DFT results

With r²SCAN, we obtain for the (131) surface of Th3OsTe2 in C2/m a surface energy of 0.79 J/m2.
Calculations on TaWO5 in P-1 with r2SCAN+U yield a bulk modulus of 130 GPa.
Calculations on trigonal BaMg5P4 in P-3m1, No. 164 with r²SCAN yield an energy of formation of -0.95 eV/atom.
With a photodiode's simulation (drift-diffusion, with HSE06's gap and carriers and r2SCAN+rVV10's spectrum), we obtain for cubic BiRhS in P213, No. 198 a photodiode bandwidth of 10.87 GHz, a bandwidth-efficiency product of 10.87 GHz, a saturation current density of 1630.8 A/cm² and a quantum efficiency at 850 nm of 100 %.
Calculations on MgHf2N3 in Immm with G₀W₀@r2SCAN yield a lifetime of electrons at 2 eV by G0W0 of 4.9 fs, an inelastic mean free path of electrons at 2 eV by G0W0 of 3.6 nm, an inelastic mean free path of electrons at 5 eV by G0W0 of 1.0 nm, a lifetime of holes at 2 eV by G0W0 of 5.0 fs and an inelastic mean free path of holes at 2 eV by G0W0 of 2.3 nm.
With r2SCAN with the gap of HSE06, with independent particles, we obtain for tetragonal La2Mn2O3Se2 in I4/mmm, No. 139 a film's extinction coefficient k at 248 nm of 0.72 and a film's refractive index n at 248 nm of 2.81.
With r²SCAN, we obtain for orthorhombic iron diboride in Pnma, No. 62 (temperature: 300, grain: 100) a lattice thermal conductivity in its best direction at 300 K by the Boltzmann equation in r2SCAN of 56.98 W/(m K), a mean lattice thermal conductivity with one isotope of each element at 300 K by the Boltzmann equation in r2SCAN of 55.84 W/(m K), a share of the heat-carrying phonons' scattering that is by four-phonon collisions at 300 K by the Boltzmann equation in r2SCAN of 2.3 %, a free path beyond which half of the heat is carried at 300 K by the Boltzmann equation in r2SCAN of 79.9 nm, a lattice thermal conductivity along a at 300 K by the Boltzmann equation in r2SCAN of 50.56 W/(m K) and a lattice thermal conductivity along b at 300 K by the Boltzmann equation in r2SCAN of 56.98 W/(m K).
With r²SCAN, we obtain for Li2Ca2Ge5O13 in P-1 a net moment of 0.00 μB/atom.
With PBEsol, we obtain for monoclinic Ti6N5 in C2/m, No. 12 a bulk modulus of 250 GPa.
Calculations on the (021) face of orthorhombic Na2PdO2 in Cmc21, No. 36 with r2SCAN+rVV10 yield a surface energy of 0.86 J/m2.
Calculations on monoclinic Sc3Te2S2 in C2/m, No. 12 with r²SCAN yield an energy of formation of -1.79 eV/atom.
With r2SCAN+rVV10, we obtain for monoclinic zirconium triselenide in P21/m, No. 11 an energy of formation of -1.24 eV/atom.
With r²SCAN, we obtain for rhombohedral Sc2N in R-3m, No. 166 a London penetration depth without defects in r2SCAN, with any correction for spin-orbit coupling of 66 nm, a coherence length without defects in r2SCAN, with any correction for spin-orbit coupling of 762 nm, a product of λ and the phonons' mean square energy in r2SCAN, with any correction for spin-orbit coupling of 547 meV² and a logarithmic mean energy of the phonons that couple in r2SCAN, with any correction for spin-orbit coupling of 32.1 meV.
With phonons alone in r2SCAN, at 300 K, we obtain for hexagonal pentatitanium trisilicide a mean free path of electrons at 300 K in r2SCAN, with any correction for spin-orbit coupling of 4.8 nm and a phonon-limited resistivity at 300 K of 46.49 μΩ cm. Experimentally, it has a resistivity of 55 μΩ cm (298 K).
With r2SCAN, with independent particles, we obtain for tetragonal TbAgSb2 in P4/nmm, No. 129 a film's extinction coefficient k at 193 nm of 2.11, a film's refractive index n at 193 nm of 1.24 and a thickness for an optical density of 3 at 193 nm of 52 nm.
Calculations on orthorhombic trinickel diborate in Pnnm, No. 58 with r²SCAN yield a shear modulus of 82 GPa and a Young's modulus of 212 GPa.